Relaxed structures from a DFT study of Ga on As's site near the interface of Al2O3 on cation-terminated In0.5Ga0.5As(001)

They can include metastable forms and reference structures, such as a clean host or a free molecule. Learned potentials proposed many of the starting structures, and made any amorphous part.

A periodic cell (Al116As95Ga57H4In56O196), relaxed in HSE06:
524
Lattice="11.849 11.7451 0 -11.849 11.7451 0 0.4268 0.5867 31.418" pbc="T T T"
In -5.333 5.629 0.029
In -5.342 17.393 0.022
Ga -2.76 3.138 0.099
O -3.993 10.578 0.137
O 7.856 10.572 0.132
In 0.507 11.838 0.092
In -11.364 11.858 0.063
Ga -2.772 14.875 0.069
Ga 2.664 3.324 0.24
Ga 2.68 15.047 0.237
In -0.418 6.598 0.278
In -0.434 18.357 0.269
In -5.714 11.796 0.471
In 6.137 11.795 0.466
Ga -8.938 9.168 0.832
Ga 2.93 9.155 0.849
Ga -2.888 9.261 0.839
Ga 8.965 9.264 0.841
As 4.397 4.745 1.517
As 4.402 16.48 1.513
As -1.592 16.45 1.639
As -1.586 4.711 1.665
As -4.198 13.547 1.651
As 7.654 13.542 1.658
As -4.313 7.447 1.755
As 1.557 7.459 1.825
As -10.156 13.41 1.82
As 1.705 13.405 1.83
As -4.311 19.195 1.751
As 1.55 19.211 1.809
As -1.299 10.762 1.871
As 10.554 10.768 1.865
As -7.424 10.618 2.007
As 4.436 10.617 2.014
In 0.056 3.208 3.112
In -5.914 15.007 3.067
In 0.049 14.955 3.091
In 5.938 15.004 3.072
Ga 3.114 6.075 3.196
Ga -2.821 12.1 3.215
Ga 9.034 12.097 3.22
Ga -2.949 17.805 3.243
Ga 3.113 17.826 3.173
Ga -2.95 6.067 3.258
In 6.011 8.949 3.277
In -5.846 8.953 3.271
In 0.089 9.106 3.303
In 0.091 20.855 3.296
Ga -8.837 12.086 3.396
Ga 3.019 12.08 3.405
As 1.698 4.616 4.626
As -4.207 10.524 4.608
As 7.652 10.518 4.61
As 1.695 16.367 4.594
As -1.524 1.828 4.706
As -4.317 4.611 4.691
As -1.533 7.57 4.675
As 4.354 7.584 4.729
As -7.374 13.541 4.708
As 4.48 13.539 4.709
As -1.525 13.577 4.694
As -4.316 16.357 4.683
As -1.534 19.313 4.659
As 4.347 19.329 4.718
As -10.159 10.53 4.784
As 1.692 10.527 4.787
In 0.112 6.112 6.105
Ga -2.883 9.069 6.128
Ga 8.973 9.059 6.127
In -5.801 11.979 6.109
In 0.048 12.047 6.14
In 6.057 11.975 6.104
Ga 3.04 14.963 6.132
In 0.116 17.856 6.078
In 0.05 0.297 6.15
Ga -2.913 3.209 6.187
Ga 3.05 3.205 6.161
In -5.864 6.124 6.152
In 5.993 6.12 6.158
Ga -8.813 9.062 6.222
Ga 3.041 9.066 6.23
Ga -2.911 14.957 6.176
As 1.678 1.734 7.62
As -1.505 4.675 7.604
As 4.403 4.665 7.635
As -4.263 7.613 7.597
As 1.664 7.574 7.636
As 7.599 7.607 7.602
As -7.41 10.544 7.614
As -1.529 10.544 7.595
As 10.321 10.534 7.601
As 4.449 10.552 7.613
As 7.601 13.44 7.629
As -4.248 13.451 7.625
As 1.673 13.501 7.593
As -1.492 16.422 7.584
As 4.385 16.411 7.615
As 1.655 19.312 7.624
Ga 3.053 12.034 9.036
Ga -2.849 17.885 9.044
In 0.071 3.193 9.091
Ga -2.877 6.147 9.053
Ga 3.044 6.121 9.101
In -5.851 9.063 9.094
In 0.048 9.061 9.062
In 6.006 9.061 9.092
Ga -8.799 11.997 9.07
Ga -2.876 11.995 9.092
Ga 8.97 11.98 9.101
In -5.843 14.932 9.082
In 0.069 14.944 9.084
In 5.977 14.92 9.054
Ga 3.026 17.855 9.089
In 0.048 20.793 9.063
As -4.267 4.667 10.479
As -1.513 7.577 10.549
As -10.195 10.517 10.506
As 1.661 10.574 10.457
As -7.439 13.462 10.545
As 4.401 13.47 10.549
As -4.2 16.411 10.501
As 4.407 19.304 10.541
As 1.658 4.675 10.557
As 4.425 7.572 10.556
As -4.247 10.526 10.553
As 7.601 10.513 10.57
As -1.502 13.458 10.563
As 10.339 13.451 10.561
As 1.657 16.41 10.567
As -1.51 19.317 10.564
Ga 2.991 9.09 11.896
Ga 2.995 20.764 11.945
Ga 3.032 3.195 11.981
In 6.098 6.132 12.002
Ga -2.892 9.034 11.999
Ga 8.952 9.016 12.023
In -5.8 12.04 12.012
In 0.119 11.993 12.021
In 6.023 12.024 12.018
In 11.944 11.97 12.028
Ga 3.025 14.931 12.012
Ga -2.862 14.959 12.005
Ga 8.937 14.966 11.955
In 6.025 17.848 12.013
In 0.083 6.13 12.068
In 0.086 17.87 12.07
As -7.461 10.492 13.331
As 4.48 4.635 13.393
As 1.645 7.73 13.439
As -1.49 10.478 13.427
As 4.381 10.489 13.355
As 1.643 1.777 13.467
As -1.571 4.636 13.463
As -4.22 7.546 13.493
As 10.316 10.475 13.466
As -4.233 13.545 13.501
As 1.668 13.498 13.508
As 7.603 13.537 13.465
As -1.478 16.362 13.539
As 4.419 16.377 13.471
As 1.665 19.371 13.539
As -4.207 19.309 13.573
Ga 3.088 6.182 14.711
Ga -8.816 11.952 14.741
In -5.884 9.065 14.808
Ga 3.05 11.926 14.829
Ga -2.77 12.041 14.824
In 5.942 9.093 14.893
Ga 8.918 11.963 14.854
Ga 3.053 17.835 14.923
In -0.118 3.091 15.006
Ga -2.825 6.115 15.038
In 5.953 14.908 15.003
In -5.854 15.001 15.016
Ga -2.816 17.797 15.048
In -0.045 20.734 15.028
In -0.106 8.952 15.056
In 0.095 14.927 15.087
Ga 1.526 4.796 15.878
As -4.225 10.584 16.136
As 1.554 22.461 16.241
As 4.451 7.51 16.346
As 1.594 10.558 16.28
As 7.412 10.716 16.293
As -7.217 13.086 16.294
As 4.527 13.169 16.35
As 4.498 19.295 16.361
As -1.426 13.285 16.503
As 10.247 13.276 16.471
As 7.631 16.286 16.494
As 1.78 16.407 16.482
As -4.177 16.293 16.554
As -1.406 7.328 16.677
As -1.439 19.168 16.651
Ga 2.891 20.79 17.37
Ga -3.035 8.98 17.506
Ga 8.784 9.099 17.455
Ga 2.899 8.956 17.581
Ga 3.095 14.607 17.644
In -5.433 6.43 17.787
In 6.416 6.484 17.765
In 0.308 0.554 18
In -5.389 11.945 18.022
In 0.49 12.139 18.049
Ga -2.91 14.559 17.985
Ga 8.832 14.586 18.003
O 1.545 19.734 18.147
In 1.798 5.634 18.245
Ga -8.425 13.705 18.211
O 1.555 7.764 18.263
In 6.131 12.111 18.31
In 0.52 17.915 18.271
O -4.521 8.179 18.396
O 7.427 8.16 18.401
O 1.639 13.824 18.598
O 1.625 2.108 18.658
O -3.947 13.227 18.917
H -2.193 3.694 19.006
O 3.313 9.922 19.009
O 7.854 13.25 18.953
O 4.348 15.081 18.955
H -2.165 15.442 19.025
O -8.988 10.005 19.06
O 8.869 10.149 19.067
O -3.149 10.168 19.104
O -7.451 15.034 19.059
O 3.385 17.768 19.518
O 3.435 5.969 19.599
O -6.097 10.439 19.606
O 4.426 12.465 19.638
O -7.82 12.574 19.634
Al 1.407 20.718 19.579
Al -4.666 9.337 19.741
O 0.738 16.351 19.744
Al 0.881 8.293 19.752
O -0.592 9.208 19.84
Al 7.367 9.306 19.769
O 5.98 10.382 19.773
Al 4.592 16.585 19.794
O -5.741 17.588 19.784
O 6.076 17.591 19.791
O 0.876 4.648 19.9
Al 4.694 4.788 19.86
O 11.665 11.801 19.942
O -0.262 21.111 19.873
O -0.176 11.656 19.956
Al -1.714 10.643 20.12
Al 10.252 10.64 20.128
Al -7.837 10.86 20.109
Al 1.191 14.69 20.067
Al 1.216 2.951 20.171
Al 4.219 10.782 20.163
O -0.021 18.704 20.453
Al 4.423 14.005 20.59
Al -3.8 13.2 20.747
Al -7.402 14.015 20.744
O -0.349 2.533 20.849
O 0.019 7.071 20.751
Al 8.043 13.245 20.77
O -0.334 14.206 20.82
O 2.272 8.331 20.89
O -5.529 13.919 20.928
O 6.319 13.992 20.933
O 2.308 20.064 20.946
Al 3.117 18.547 21.004
Al 3.182 6.876 21.069
O 9.604 12.243 21.129
O -2.235 12.253 21.086
O 2.631 14.683 21.091
O 2.674 2.943 21.191
O 7.29 8.192 21.187
O -4.712 8.274 21.203
Al 0.49 17.251 21.22
Al 0.516 5.546 21.344
Al -0.78 20.085 21.334
Al -5.648 6.723 21.356
Al 6.294 6.714 21.357
O 4.778 15.791 21.386
O -2.214 21.263 21.381
Al -0.962 8.429 21.494
O -2.347 9.67 21.514
O -3.236 14.826 21.496
O 8.608 14.87 21.519
O -7.004 15.77 21.458
Al -0.366 12.539 21.587
Al 11.442 12.605 21.635
O -8.647 10.634 21.768
O 3.285 10.63 21.8
O -4.446 11.897 21.921
Al -1.499 15.001 21.94
Al -5.041 15.407 21.941
Al 6.753 15.463 21.934
Al -1.523 3.315 21.966
O 4.652 6.954 21.982
O 7.394 11.984 21.972
O 2.141 17.399 21.988
O 4.565 18.677 21.996
O 2.212 5.713 22.055
O -7.461 12.865 22.215
O 4.348 12.984 22.199
O -0.852 16.64 22.203
O -0.886 4.954 22.258
O -4.83 17.171 22.347
Al 2.178 9.299 22.398
O -10.571 12.694 22.39
O 1.29 12.656 22.382
Al 3.103 15.827 22.438
O 6.951 17.22 22.371
Al 3.099 4.12 22.51
O -2.048 7.445 22.515
Al -3.455 8.617 22.55
O 0.344 9.135 22.515
O -1.887 19.135 22.478
Al -3.287 20.294 22.494
O 0.386 20.793 22.538
Al 2.197 20.998 22.454
Al 6.025 12.879 22.634
Al -5.781 12.788 22.656
Al -2.81 11.452 22.788
Al 9.014 11.523 22.823
Al -8.96 12.094 22.844
Al 2.926 12.112 22.813
O 10.905 11.447 23.018
O -0.943 11.464 23.018
O -0.808 2.345 23.268
O -0.788 14.104 23.284
O -5.256 14.412 23.375
O 6.572 14.476 23.388
Al -1.592 6.076 23.513
Al -1.499 17.757 23.471
O 1.605 3.793 23.62
O 2.898 8.118 23.57
O 1.654 15.484 23.619
O 2.916 19.858 23.631
O 4.189 4.784 23.739
O -3.313 9.992 23.738
O 8.603 9.965 23.651
O 4.186 16.509 23.702
Al 1.065 2.088 23.793
Al 3.811 6.582 23.836
Al 0.018 10.286 23.841
Al 1.069 13.8 23.782
Al 3.833 18.312 23.814
O -4.203 19.433 23.826
Al 0 21.98 23.808
O -4.283 7.724 23.88
O -2.943 12.892 23.939
O 1.84 10.354 24.045
O 8.888 12.923 23.983
Al -4.465 17.723 24.024
O 1.849 22.111 24.044
Al -4.603 6.02 24.076
O -2.823 16.913 24.242
O -2.908 5.218 24.266
O -0.096 6.406 24.429
O -5.598 12.187 24.405
O 6.209 12.236 24.399
O 2.829 13.021 24.363
O -9.018 13.079 24.353
O -0.049 18.094 24.439
Al -4.432 13.497 24.61
Al 7.379 13.538 24.618
Al 1.178 5.153 24.742
Al 1.229 16.843 24.733
O 5.278 6.831 24.763
O 5.301 18.567 24.751
Al -1.498 13.435 24.911
Al 10.345 13.458 24.93
Al 2.434 8.986 25.048
Al -3.668 8.958 25.145
Al 8.212 8.953 25.087
Al 2.436 20.745 25.083
O 0.275 1.485 25.243
O 2.627 5.988 25.248
O -0.798 9.595 25.237
O 0.277 13.178 25.232
O -4.992 16.565 25.24
O -0.78 21.316 25.232
Al 5.047 16.393 25.254
Al -6.752 16.465 25.263
O 6.804 16.541 25.269
O 2.665 17.689 25.258
O -5.48 9.563 25.45
O 6.395 9.567 25.39
O -2.338 19.327 25.549
O -2.356 7.594 25.561
Al -3.302 4.169 25.728
Al -0.428 7.812 25.708
Al -3.262 15.894 25.729
Al -0.412 19.519 25.691
O -1.587 3.395 25.792
O -1.568 15.11 25.812
Al -6.431 8.167 25.922
Al 5.426 8.188 25.895
Al -5.733 11.245 25.9
Al 6.119 11.246 25.868
Al 3.72 13.208 25.887
Al -8.122 13.262 25.886
O -7.19 14.825 25.975
O 4.638 14.778 25.977
O -3.968 14.276 26.053
O 7.869 14.285 26.078
O 1.275 8.344 26.181
O 3.751 8.786 26.178
O 1.279 20.07 26.193
O 3.751 20.529 26.209
O 1.046 4.348 26.316
O -2.077 12.267 26.302
O 9.792 12.269 26.302
O 1.072 16.054 26.32
O -7.234 11.869 26.549
O 4.614 11.82 26.555
O -3.227 9.72 26.722
O 8.632 9.721 26.676
Al -1.54 10.531 26.707
Al 10.327 10.523 26.691
Al 0.77 1.078 26.848
Al 0.773 12.803 26.842
O 4.544 5.403 26.908
O 4.552 17.108 26.915
Al 2.637 5.142 27.014
Al 2.647 16.86 27.032
O -0.678 18.326 27.048
Al -0.41 3.693 27.102
O -0.685 6.604 27.052
Al -2.45 6.677 27.064
O -5.24 7.471 27.088
O 6.599 7.504 27.084
O 0.268 11.191 27.071
O 2.425 13.237 27.13
O -9.425 13.272 27.122
Al -0.388 15.417 27.109
Al -2.44 18.418 27.051
O 0.289 22.945 27.055
O -4.869 12.081 27.245
O 6.985 12.073 27.219
O -3.106 5.071 27.267
O -3.107 16.818 27.257
Al 8.493 13.047 27.387
Al -3.359 13.065 27.401
Al 2.63 8.131 27.565
Al 2.626 19.858 27.582
Al 4.875 15.416 27.743
Al -6.986 15.455 27.739
O -0.27 2.097 27.876
O -0.263 13.817 27.884
O 1.946 6.494 27.971
Al 7.664 8.865 28.018
O 1.946 18.217 27.98
Al 5.614 6.374 28.125
Al -4.185 8.849 28.056
Al 5.628 18.079 28.127
O 3.113 3.85 28.203
O -0.994 9.461 28.209
O 3.126 15.565 28.22
O -0.994 21.225 28.206
Al 0.29 6.235 28.443
O 4.195 7.61 28.377
O 6.094 9.739 28.436
Al 5.442 12.125 28.36
Al -6.409 12.181 28.371
Al 0.288 17.964 28.446
O 4.198 19.32 28.377
O -2.959 7.48 28.483
O -5.747 9.697 28.464
O -6.923 13.894 28.49
O 4.934 13.851 28.48
O 8.822 14.441 28.537
O -3.126 14.455 28.536
O -5.585 16.411 28.472
O 6.287 16.365 28.475
O -2.957 19.236 28.456
Al 0.403 10.41 28.61
Al 0.397 22.184 28.609
O -0.077 4.526 28.69
O 1.998 9.543 28.669
Al -3.851 16.01 28.722
Al 8.029 15.983 28.729
O -0.066 16.252 28.695
O 1.993 21.297 28.665
Al -8.753 13.74 28.76
Al 3.105 13.708 28.765
O -2.579 12.103 28.866
O 9.253 12.088 28.852
O -8.109 11.937 29.14
O 3.739 11.914 29.15
Al 10.595 13.171 29.234
Al -1.189 13.107 29.259
Al -6.637 8.561 29.425
Al 5.222 8.595 29.415
Al -1.831 20.242 29.446
Al -1.825 8.49 29.464
O -3.362 9.535 29.516
O 8.47 9.53 29.495
O -0.371 7.21 29.682
Al -8.791 10.498 29.74
O -0.039 11.746 29.737
O -0.381 18.952 29.672
O -0.066 23.537 29.712
O -5.669 7.101 29.758
O 6.186 7.137 29.751
Al 3.052 10.484 29.757
Al -3.764 11.184 29.789
Al 8.082 11.176 29.787
O 6.531 12.048 29.842
O -5.32 12.053 29.845
O 1.732 2.156 29.913
O 1.734 13.871 29.919
Al 0.646 3.556 30.025
Al 0.657 15.279 30.028
O -3.531 4.756 30.449
O -3.542 16.522 30.443
O -0.95 2.699 30.566
O -7.66 9.387 30.564
O 4.204 9.39 30.575
O -0.947 14.421 30.556
H -7.72 15.012 30.68
H 4.147 14.974 30.689
O 1.493 4.664 31.075
O 1.509 16.382 31.078
O -1.394 8.787 31.193
O -9.691 10.792 31.219
O 2.163 10.767 31.243
O -1.401 20.543 31.176
